We ran hybrid DFT (HSE06) on a Si vacancy near the interface of SiO2 on Si0.75Ge0.25(001) strained to Si (2.2 Å into the Si0.75Ge0.25 from interface 1, at a site bonded to 1 Ge + 3 Si) (remark: one site in one model; shallow levels aren't counted; includes a wider rearrangement of the stack; the carrier is trapped on other atoms nearby; its rebonding leaves an atom further out short of a bond) and found that its equilibrium charge state with EF = E_VBM of Si0.75Ge0.25 is 0.00 e and its stable defect charge state at EF = EC of Si0.75Ge0.25 is -1 e.